PBEsol gives cubic BaPbTi₂O₆ (space group Fm3̄m) a mh* (harmonic average over directions) of 0.861 m0.
rigid-ion Morse (force field) predicts that rhombohedral Mg₄Zn₃O₇ (space group R3̄m) (+2.4% equibiaxial strain in (0001)) has an average volume per atom of 9.6 Å^3/atom.
MACE-MPA-0 (machine-learned potential) gives tetragonal ZrNb₂H₄ (space group I4₁/a) a C44 of 65.33 GPa.
EAM (force field) predicts that PtNi6Al (space group P4/mmm) (remark: without LO-TO splitting) has a maximum zone-center phonon frequency (no LO-TO splitting) of 334 cm⁻¹.
PBE predicts that orthorhombic Co₂In₂Al (space group Cmce) has a ΔEf of -0.06 eV per atom.
RPBE predicts that monoclinic Sr₂RuNbO₆ (space group C2/m) (remark: doubtful: it includes the strain energy of another functional's geometry) has a ΔEf of -2.45 eV per atom.
HSE06@PBE predicts that paraelectric LiNbO3 (space group R-3c) has a computed min. direct gap of 4.603 eV. As measured, LiNbO3 (R3c) has a smallest direct gap of 4.3 eV (single crystal, 298 K, direct transition).
r2SCAN+D3(BJ) gives orthorhombic AuHO (space group Aem2) a computed min. direct gap of 0.687 eV.